First-principles data

Q: What does r2SCAN give for intermetallic Zr3NbPd2 (No. 123)?
A: The reflectance (450 nm) is 51 %, the reflectance (550 nm) is 60 %, the reflectance (633 nm) is 64 % and the reflectance (650 nm) is 65 %.

Q: What does r2SCAN give for intermetallic Tb3Ni6Ga2 (No. 229)?
A: The reflectance (450 nm) is 50 %, the reflectance (550 nm) is 66 %, the reflectance (633 nm) is 70 % and the reflectance (650 nm) is 71 %.

Q: What does r2SCAN give for intermetallic Mg2Pt2In (No. 15)?
A: The reflectance (450 nm) is 51 %, the reflectance (550 nm) is 52 %, the reflectance (633 nm) is 54 % and the reflectance (650 nm) is 55 %.

Task: estimate the r2SCAN result for Ca2NiIr3Sb4 (P-4m2).
Answer: reflectance (450 nm) 38 %, reflectance (550 nm) 46 %, reflectance (633 nm) 51 % and reflectance (650 nm) 52 %

Task: estimate the r2SCAN result for yttrium cobalt gallium germanide (Y2CoGa4Ge2) (No. 139).
Answer: reflectance (450 nm) 50 %, reflectance (550 nm) 48 %, reflectance (633 nm) 49 % and reflectance (650 nm) 50 %

Task: estimate the r2SCAN result for intermetallic BaAu2ZnGa (No. 119).
Answer: reflectance (450 nm) 65 %, reflectance (550 nm) 62 %, reflectance (633 nm) 66 % and reflectance (650 nm) 65 %

Q: What does r2SCAN give for intermetallic SrRuIn4 (No. 63)?
A: The reflectance (450 nm) is 57 %, the reflectance (550 nm) is 61 %, the reflectance (633 nm) is 61 % and the reflectance (650 nm) is 61 %.

Q: What does r2SCAN give for yttrium nickel silicide (YNi4Si) (No. 65)?
A: The reflectance (450 nm) is 53 %, the reflectance (550 nm) is 60 %, the reflectance (633 nm) is 63 % and the reflectance (650 nm) is 64 %.

Q: What does r2SCAN give for manganese sulfide (MnS2) (No. 58)?
A: The reflectance (450 nm) is 47 %, the reflectance (550 nm) is 46 %, the reflectance (633 nm) is 41 % and the reflectance (650 nm) is 39 %.

Task: estimate the r²SCAN+rVV10 result for intermetallic BaSr2Zn2Ga2 (No. 166).
Answer: reflectance (450 nm) 32 %, reflectance (550 nm) 59 %, reflectance (633 nm) 64 % and reflectance (650 nm) 65 %

Q: What does r2SCAN give for intermetallic Sc5RuIn2 (No. 55)?
A: The reflectance (450 nm) is 48 %, the reflectance (550 nm) is 49 %, the reflectance (633 nm) is 51 % and the reflectance (650 nm) is 53 %.

Task: estimate the r2SCAN result for Mg9Cu2Al3Si7 (P-6).
Answer: reflectance (450 nm) 59 %, reflectance (550 nm) 53 %, reflectance (633 nm) 51 % and reflectance (650 nm) 51 %

Q: What does r2SCAN give for scandium ruthenium germanide (Sc3Ru2Ge3) (No. 63)?
A: The reflectance (450 nm) is 45 %, the reflectance (550 nm) is 45 %, the reflectance (633 nm) is 43 % and the reflectance (650 nm) is 44 %.

Q: What does r2SCAN give for intermetallic Pd4GaBi5 (No. 12)?
A: The reflectance (450 nm) is 59 %, the reflectance (550 nm) is 60 %, the reflectance (633 nm) is 62 % and the reflectance (650 nm) is 62 %.

Q: What does r2SCAN give for Y6InP2S3 (No. 12)?
A: The reflectance (450 nm) is 29 %, the reflectance (550 nm) is 30 %, the reflectance (633 nm) is 35 % and the reflectance (650 nm) is 37 %.

Task: estimate the r2SCAN result for ThPu2C2 (R-3m).
Answer: reflectance (450 nm) 37 %, reflectance (550 nm) 43 %, reflectance (633 nm) 53 % and reflectance (650 nm) 53 %